Computed values

RPBE gives the (11-20) surface of TiSiC2 (P3m1) (6.5 Å film) (remark: doubtful: it includes the strain energy of another functional's geometry) a surface formation energy of 1.68 J m⁻².